Crystal & Case & Functional & Strain energy [meV/atom] & avg. in-plane σ2D (tension > 0) [N/m] \\
\hline
lanthanum tritelluride & ultrathin sheet, -0.5% equibiaxial in-plane strain & PET-MAD-S 1.6 (machine-learned potential) & 0.652 & -0.863 \\